First-principles data

[r2SCAN] W6Si3C2N (space group P2): density = 13.04 g/cm³, mean distance to the nearest neighbour = 2.275 Å, lattice constant a = 4.119 Å, lattice constant b = 6.138 Å, lattice constant c = 6.380 Å, β of the conventional cell = 104.7 °
[SevenNet-l3i5 (machine-learned potential)] Ir4Al(101) surface (space group I4/m), 9.7 Å film: surface energy = 2.66 J/m2
[HSE06] SrAgP (space group P6_3/mmc), calcium substituting for strontium (CaSr), 1 in 18: calculated widest gap near the Fermi level = 0.982 eV, calculated gap between filled and empty levels = 0.982 eV
[LDA] SrHN (space group Cmcm), (110) surface, 12.0 Å film: electron affinity = 2.08 eV
[PBEsol] CuAl8(110) surface (space group I4/mmm), 11.9 Å film: surface energy = 1.10 J/m2
[r2SCAN] NaTl2CrCl6(10-10) surface (space group P-3m1), 11.9 Å film: electron affinity = 4.07 eV
[vdW-DF-cx] Sc4RhNi2(0001) surface (space group R-3m), 21.6 Å film (remark: doubtful: it includes the strain energy of another functional's geometry): surface energy = 1.19 J/m2
[HSE06] Ba2SrSb2(10-10) surface (space group P-3m1), 9.9 Å film (remark: doubtful: it includes the strain energy of another functional's geometry): surface energy = 0.72 J/m2
[r²SCAN+rVV10] LaYMn4Si4 (space group P4/mmm), neutral manganese-on-silicon antisite (MnSi) (4-fold site), 30-atom cell, from the pure elements (remark: doubtful: it includes the strain energy of another functional's geometry): defect formation energy = 2.81 eV
[PBEsol] Au2Cu3Al2, (001) film, about 13 Å thick (on the ordered crystal's own axes), with Ga for the outermost Al: work function = 4.44 eV
[r2SCAN] Sr2Au6Zn3 (space group R-3c), neutral interstitial oxygen (O_{i}), 44-atom cell: largest shift of a host atom = 0.239 Å
[HSE06] LaAlWO6 (space group P312), (11-20) surface, 10.1 Å film: mean distance to the nearest neighbour = 1.884 Å, distance between the film's outermost nuclei = 9.567 Å, shortest distance between two atoms = 1.726 Å
[PBEsol] MgCuO2 (space group Cmme), neutral magnesium-site vacancy (VMg), 32-atom cell, from the pure elements: defect formation energy = 5.55 eV
[WC] TaB (space group Fm-3m): density of states within about 0.4 eV of the Fermi level = 0.205 states/eV per atom
[r²SCAN+D3(BJ)] Bi2PoSe2 (space group R3m), sheet, 1 layer (remark: doubtful): ionization energy = 6.12 eV
[PBEsol] Ag2Cu3F8(110) surface (space group C2/m), 10.2 Å film: largest spin moment on one atom = 0.683 μB